First-principles data

EAM (force field) run on Al3Cu (space group No. 12), ε_[100] = -1.2%, uniaxial finished: energy relative to the unstrained cell = 1.200 meV/atom, uniaxial stress, positive in tension = -2.308 GPa
MACE-MPA-0+D3(BJ) (machine-learned potential) run on AlGa3O6 (space group No. 146), ε_[1-100] = -1.2%, uniaxial finished: energy relative to the unstrained cell = 1.326 meV/atom, uniaxial stress, positive in tension = -3.753 GPa
DFT-PBEsol run on SiC (silicon carbide) (space group No. 156), +2.25% [0001]/[1-100] shear strain finished: energy relative to the unstrained cell = 2.613 meV/atom, shear stress = 3.605 GPa
PET-MAD-S 1.6 (machine-learned potential) run on ZrHfN2 (space group No. 187), -3% (11-20) biaxial strain finished: energy relative to the unstrained cell = 38.43 meV/atom, mean in-plane stress, positive in tension = -18.28 GPa
PET-MAD-S 1.6 (machine-learned potential) run on AlB4N5 (space group R3m), -1% biaxial strain in the (10-10) plane finished: energy relative to the unstrained cell = 3.381 meV/atom, mean in-plane stress, positive in tension = -8.308 GPa
EAM (force field) run on ReW (space group No. 65), +2% (100) biaxial strain finished: energy relative to the unstrained cell = 14.68 meV/atom, mean in-plane stress, positive in tension = 7.934 GPa
SevenNet-0 (machine-learned potential) run on NiNbSi (space group No. 216), -1.5% (111) biaxial strain finished: energy relative to the unstrained cell = 2.120 meV/atom, mean in-plane stress, positive in tension = -1.622 GPa
PET-OMAD-S (machine-learned potential) run on B2 RhY, ε = -2.25% along [001], all other strain components zero finished: energy relative to the unstrained cell = 4.483 meV/atom, uniaxial stress, positive in tension = -3.383 GPa
PET-OMat-S (machine-learned potential) run on Zr3HfO8 (space group No. 111), -1% (110) biaxial strain finished: energy relative to the unstrained cell = 1.986 meV/atom, mean in-plane stress, positive in tension = -2.800 GPa
DFT-PBE run on SnSi7C8 (space group No. 156), ε_[11-20] = -1.5%, uniaxial finished: energy relative to the unstrained cell = 3.330 meV/atom, uniaxial stress, positive in tension = -6.351 GPa
SevenNet-l3i5 (machine-learned potential) run on Mn2ZnSe4 (space group No. 227), ε_[001] = +1.5%, uniaxial finished: energy relative to the unstrained cell = 0.374 meV/atom, uniaxial stress, positive in tension = 0.364 GPa
PBE+D3 run on In2Ba (space group No. 129), ε_[110] = -3%, uniaxial (remark: doubtful) finished: energy relative to the unstrained cell = 3.229 meV/atom
PET-OMat-S (machine-learned potential) run on TiHf2Se6, two-dimensional structure, uniaxial strain ε_yy = +2%, y in-plane and ⊥ shortest lattice vector finished: energy relative to the unstrained cell = 2.865 meV/atom, uniaxial stress, positive in tension = 1.154 N/m
MACE-MPA-0 (machine-learned potential) run on SnSiSe4 (space group C2), +1% biaxial strain in the (001) plane, other dimensions held finished: energy relative to the unstrained cell = 0.819 meV/atom, mean in-plane stress, positive in tension = 0.384 GPa
PET-OMat-S (machine-learned potential) run on alpha-NiS (space group P63/mmc), -1.5% uniaxial strain along [1-100] finished: energy relative to the unstrained cell = 0.574 meV/atom, uniaxial stress, positive in tension = -0.941 GPa
PET-OMat-S (machine-learned potential) run on TiHfC2 (space group No. 166), biaxially strained by -2.25% in the (0001) plane, cell otherwise fixed finished: energy relative to the unstrained cell = 21.85 meV/atom, mean in-plane stress, positive in tension = -14.53 GPa
PET-OMAD-S (machine-learned potential) run on TiHfSr2O6 (space group No. 123), +1.5% (110) biaxial strain finished: energy relative to the unstrained cell = 6.497 meV/atom, mean in-plane stress, positive in tension = 5.271 GPa
PET-MAD-S 1.6+D3(BJ) (machine-learned potential) run on HfSi2O6 (space group No. 21), +1.2% [100]/[001] shear strain finished: energy relative to the unstrained cell = -0.024 meV/atom, shear stress = -0.009 GPa
SevenNet-l3i5 (machine-learned potential) run on Al2Nb3Ti3C4 (space group No. 164), biaxially strained by +3% in the (10-10) plane, cell otherwise fixed finished: energy relative to the unstrained cell = 29.02 meV/atom, mean in-plane stress, positive in tension = 11.01 GPa
SevenNet-l3i5+D3(BJ) (machine-learned potential) run on FeBiLaScO6 (space group No. 146), +0.8% (0001) biaxial strain finished: energy relative to the unstrained cell = 1.329 meV/atom, mean in-plane stress, positive in tension = 2.120 GPa
revPBE run on Si2GeSn (space group No. 115), -2% (001) biaxial strain finished: energy relative to the unstrained cell = 7.510 meV/atom, mean in-plane stress, positive in tension = -2.416 GPa
DFT-PBE run on CoRuMoNb (space group No. 47), -2.4% (001) biaxial strain (remark: doubtful) finished: energy relative to the unstrained cell = 13.65 meV/atom
DFT-PBEsol run on W3MoO12 (space group I4mm), -2.4% uniaxial strain along [110], other dimensions held (remark: doubtful: two programs disagree under PBEsol) finished: energy relative to the unstrained cell = 9.035 meV/atom
DFT-PBE run on ZrTiO4 (space group Pmma), -4.5% biaxial strain in the (001) plane, other dimensions held finished: energy relative to the unstrained cell = 79.25 meV/atom, mean in-plane stress, positive in tension = -24.03 GPa
DFT-PBE run on Zn4Cd2PbSnTe8 (space group No. 6), -2.4% (010) biaxial strain finished: energy relative to the unstrained cell = 5.637 meV/atom, mean in-plane stress, positive in tension = -1.049 GPa
EAM (force field) run on Fe2Co3Pt3 (space group P4mm), -0.5% uniaxial strain along [100] finished: energy relative to the unstrained cell = 0.099 meV/atom, uniaxial stress, positive in tension = -0.538 GPa
bond-order (force field) run on Cd2SeTe (space group No. 156), +1.5% (0001) biaxial strain finished: energy relative to the unstrained cell = 3.659 meV/atom, mean in-plane stress, positive in tension = 1.229 GPa
rev-vdW-DF2 run on chalcopyrite cadmium germanium arsenide, +1.5% (001) biaxial strain finished: energy relative to the unstrained cell = 2.367 meV/atom, mean in-plane stress, positive in tension = 0.985 GPa
PET-OMat-S (machine-learned potential) run on CoRhLu (space group No. 74), -1.5% (001) biaxial strain finished: energy relative to the unstrained cell = 4.058 meV/atom, mean in-plane stress, positive in tension = -2.794 GPa
DFT-r2SCAN run on In2PAs (space group No. 115), +2.25% [001]/[100] shear strain finished: energy relative to the unstrained cell = 1.788 meV/atom, shear stress = 0.947 GPa
AM05 run on Al2In2HgCdO8 (space group No. 6), -1.6% (001) biaxial strain finished: energy relative to the unstrained cell = 4.485 meV/atom, mean in-plane stress, positive in tension = -3.671 GPa
DFT-r2SCAN run on CsCuBr3 (cesium copper tribromide) (space group No. 20), -1% (010) biaxial strain finished: energy relative to the unstrained cell = 0.662 meV/atom, mean in-plane stress, positive in tension = -0.291 GPa